According to r²SCAN+rVV10, the reaction Al-O + NH3 → Al-NH2 + H-O of one molecule with one Al-O bond in a-Al2SiO5 (at one 1.7 Å bond picked for a low transition state, with the attacked Al bonded to 4 O, and the leaving O to 2 Al at an angle of 126° to the bond, in the product) (remark: a learned potential made the glass; other bonds change too; the attacked bond doesn't fully break) has a distance from the attacked Al to the leaving O of 1.90 Å, a distance from the attacked Al to the molecule's N of 1.97 Å, a distance from the molecule's N to the transferred H of 2.55 Å and a distance from the leaving O to the transferred H of 0.97 Å.